r²SCAN gives an In atom (bonded to 6 O at 2.12 to 2.27 Å) in amorphous In-Zn oxide (In:Zn = 5:1) (defect-free, quenched sample 3) (remark: such values missed their lab check, which had only other elements; a learned potential made the glass) a C_Q (e²qQ/h) of ¹¹⁵In of 200 MHz and a quadrupole asymmetry parameter η of 0.85.
r²SCAN predicts that an In atom (bonded to 5 O at 2.00 to 2.25 Å) in In2O3 with an amorphous structure (pristine, quenched model 7) (remark: such values missed their lab check, which had only other elements; a learned potential made the glass; the sign means little, as η is near 1) has a C_Q (e²qQ/h) of ¹¹⁵In of 240 MHz and a quadrupole asymmetry parameter η of 0.96.
r²SCAN predicts that an In atom (bonded to 5 O; 3.96 Å from the defect) at an O vacancy (charge 0; the missing O was bonded to 2 In and 2 Ga; nearest metals In at 1.9 Å, Ga at 2.1 Å, Ga at 2.2 Å, In at 2.4 Å and Zn at 2.9 Å) in amorphous 2:1:2 indium-gallium-zinc oxide (remark: such values missed their lab check, which had only other elements; a learned potential made the glass; it may ionize in a larger cell) has a C_Q (e²qQ/h) of ¹¹⁵In of 180 MHz and a quadrupole asymmetry parameter η of 0.69.
r²SCAN predicts that an In atom (bonded to 6 O; 3.40 Å from the defect) at interstitial H (charge +1; as a hydroxyl; nearest metals In at 2.5 Å, Ga at 2.6 Å, In at 2.6 Å, Ga at 2.8 Å and In at 2.8 Å) in amorphous indium-gallium oxide (2:1 In:Ga) (remark: such values missed their lab check, which had only other elements; a learned potential made the glass) has a C_Q (e²qQ/h) of ¹¹⁵In of -199 MHz and a quadrupole asymmetry parameter η of 0.58.
r²SCAN predicts that an In atom (bonded to 5 O at 2.08 to 2.28 Å) in amorphous In-Zn oxide (In:Zn = 2:1) (defect-free, quenched sample 3) (remark: such values missed their lab check, which had only other elements; a learned potential made the glass) has a C_Q (e²qQ/h) of ¹¹⁵In of 312 MHz and a quadrupole asymmetry parameter η of 0.33.
r²SCAN predicts that an In atom (bonded to 6 O; 3.90 Å from the defect) at an O vacancy holding one H (charge -1; as H on metal; the missing O was bonded to 1 In, 1 Ga and 2 Zn; nearest metals Ga at 1.7 Å, Zn at 1.9 Å, In at 2.1 Å, Zn at 2.2 Å and Zn at 3.4 Å) in amorphous phase of InGaZnO4 (270 K/ps quench) (remark: such values missed their lab check, which had only other elements; a learned potential made the glass; metals trap two of the electrons, and in HSE06 such forms are almost never as stable as charge +1) has a C_Q (e²qQ/h) of ¹¹⁵In of -149 MHz and a quadrupole asymmetry parameter η of 0.63.
r²SCAN gives an In atom (bonded to 6 O at 2.07 to 2.58 Å) in amorphous 5:1:6 indium-gallium-zinc oxide (pristine, quenched model 6) (remark: such values missed their lab check, which had only other elements; a learned potential made the glass) a C_Q (e²qQ/h) of ¹¹⁵In of 249 MHz and a quadrupole asymmetry parameter η of 0.56.
HSE06 on r2SCAN geometries gives an In atom (bonded to 6 O at 2.05 to 2.46 Å) in amorphous 4:1:1 indium-gallium-zinc oxide (pristine, quenched model 6) (remark: such values missed their lab check, which had only other elements; a learned potential made the glass) a C_Q (e²qQ/h) of ¹¹⁵In of 229 MHz.
HSE06 on r2SCAN geometries predicts that an In atom (bonded to 5 O and 1 H; to 6 O without the defect; 2.17 Å from the defect) at an O vacancy holding one H (charge +1; as H on metal; the missing O was bonded to 3 In and 1 Ga; nearest metals Ga at 1.8 Å, In at 2.2 Å, In at 2.3 Å, In at 2.8 Å and Ga at 3.4 Å) in amorphous In-Ga oxide (In:Ga = 3:1) (remark: such values missed their lab check, which had only other elements; a learned potential made the glass) has a C_Q (e²qQ/h) of ¹¹⁵In of -60 MHz.
LAK on r2SCAN geometries predicts that an In atom (bonded to 6 O; 3.97 Å from the defect) at an O vacancy with one H 3.7 Å away (charge -1; as H on metal; the missing O was bonded to 1 In and 2 Ga; the metals nearest to the vacant site are In at 1.5 Å, In at 2.0 Å, In at 2.4 Å, In at 3.3 Å and Ga at 3.3 Å) in amorphous indium-gallium oxide (1:1 In:Ga) (remark: such values missed their lab check, which had only other elements; a learned potential made the glass; it may ionize in a larger cell; metals trap two of the electrons, and in HSE06 such forms are almost never as stable as charge +1) has a C_Q (e²qQ/h) of ¹¹⁵In of 210 MHz.
HSE06 on r2SCAN geometries predicts that an In atom (with a share of the trapped electrons; neighbours O at 2.11, 2.18 and 2.21 Å; nearest metal Ga at 2.63 Å; 3.56 Å from the defect) at interstitial H (charge -1; as a hydroxyl; nearest metals Zn at 2.3 Å, Zn at 2.4 Å, Ga at 2.5 Å, Ga at 2.6 Å and Zn at 2.7 Å) in amorphous 2:3:1 indium-gallium-zinc oxide (remark: such values missed their lab check, which had only other elements; a learned potential made the glass; metals trap two of the electrons, and in HSE06 such forms are almost never as stable as charge +1) has a C_Q (e²qQ/h) of ¹¹⁵In of -355 MHz and a quadrupole asymmetry parameter η of 0.45.
r²SCAN gives an In atom (bonded to 6 O; 3.75 Å from the defect) at an O vacancy with one H 2.2 Å away (charge -1; as H on metal; the missing O was bonded to 4 In; the metals nearest to the vacant site are In at 1.8 Å, In at 2.0 Å, In at 2.4 Å, In at 2.6 Å and In at 3.7 Å) in amorphous 3:1:1 indium-gallium-zinc oxide (remark: such values missed their lab check, which had only other elements; a learned potential made the glass; it may ionize in a larger cell; metals trap two of the electrons, and in HSE06 such forms are almost never as stable as charge +1) a C_Q (e²qQ/h) of ¹¹⁵In of 234 MHz and a quadrupole asymmetry parameter η of 0.18.
LAK on r2SCAN geometries predicts that an In atom (bonded to 6 O; 3.90 Å from the defect) at an O vacancy (charge 0; the missing O was bonded to 1 In, 1 Ga and 2 Zn; nearest metals Ga at 1.7 Å, Zn at 2.0 Å, In at 2.4 Å, Zn at 2.5 Å and Ga at 3.2 Å) in amorphous 3:2:1 indium-gallium-zinc oxide (remark: such values missed their lab check, which had only other elements; a learned potential made the glass) has a C_Q (e²qQ/h) of ¹¹⁵In of 288 MHz.
LAK on r2SCAN geometries gives an In atom (with a share of the trapped electrons; neighbours O at 2.10, 2.15 and 2.34 Å; nearest metal In at 2.91 Å; 3.73 Å from the defect) at interstitial H (charge -1; as a hydroxyl; nearest metals Zn at 2.4 Å, In at 2.5 Å, Zn at 2.6 Å, In at 2.7 Å and Zn at 2.7 Å) in amorphous indium-zinc oxide (1:2 In:Zn) (remark: such values missed their lab check, which had only other elements; a learned potential made the glass; it may ionize in a larger cell; metals trap two of the electrons, and in HSE06 such forms are almost never as stable as charge +1) a C_Q (e²qQ/h) of ¹¹⁵In of 317 MHz and a quadrupole asymmetry parameter η of 0.54.
LAK on r2SCAN geometries gives an In atom (bonded to 5 O; 3.51 Å from the defect) at an O vacancy holding one H (charge -1; as H on metal; the missing O was bonded to 4 In; nearest metals In at 1.7 Å, In at 1.9 Å, In at 2.6 Å, In at 2.6 Å and In at 4.0 Å) in amorphous In-Ga-Zn oxide (In:Ga:Zn = 10:1:1) (remark: such values missed their lab check, which had only other elements; a learned potential made the glass; it may ionize in a larger cell; metals trap two of the electrons, and in HSE06 such forms are almost never as stable as charge +1) a C_Q (e²qQ/h) of ¹¹⁵In of 313 MHz.
r²SCAN predicts that an In atom (bonded to 5 O; 3.11 Å from the defect) at an O vacancy with one H 2.6 Å away (charge -1; as H on metal; the missing O was bonded to 3 In; the metals nearest to the vacant site are In at 1.7 Å, In at 1.8 Å, In at 2.3 Å, In at 3.1 Å and Ga at 3.4 Å) in amorphous In-Ga-Zn oxide (In:Ga:Zn = 2:1:1) (remark: such values missed their lab check, which had only other elements; a learned potential made the glass; it may ionize in a larger cell; metals trap two of the electrons, and in HSE06 such forms are almost never as stable as charge +1; the sign means little, as η is near 1) has a C_Q (e²qQ/h) of ¹¹⁵In of 185 MHz and a quadrupole asymmetry parameter η of 1.
HSE06 on r2SCAN geometries gives an In atom (bonded to 5 O; to 6 O without the defect; 3.88 Å from the defect) at an O vacancy with one H 4.8 Å away (charge -1; as H on metal; the missing O was bonded to 1 In and 2 Zn; the metals nearest to the vacant site are In at 1.4 Å, Zn at 2.0 Å, Zn at 2.5 Å, Zn at 3.1 Å and Zn at 3.3 Å) in amorphous 1:1:2 indium-gallium-zinc oxide (remark: such values missed their lab check, which had only other elements; a learned potential made the glass; metals trap two of the electrons, and in HSE06 such forms are almost never as stable as charge +1) a C_Q (e²qQ/h) of ¹¹⁵In of 282 MHz.
LAK on r2SCAN geometries predicts that an In atom (bonded to 5 O; 3.63 Å from the defect) at interstitial H (charge +1; as a hydroxyl; nearest metals Ga at 2.3 Å, In at 2.8 Å, Ga at 3.0 Å, Zn at 3.1 Å and Ga at 3.2 Å) in amorphous 1:4:1 indium-gallium-zinc oxide (remark: such values missed their lab check, which had only other elements; a learned potential made the glass; includes a lasting rearrangement of the glass) has a C_Q (e²qQ/h) of ¹¹⁵In of -101 MHz.